First-principles data

1. Al2LaNiRh(100) slab (P4/nmm), 8.5 Å thick: HSE calculated band gap 0.00 eV
2. CuSe3SrY (P21/m): GGA-PBEsol calculated band gap 0.54 eV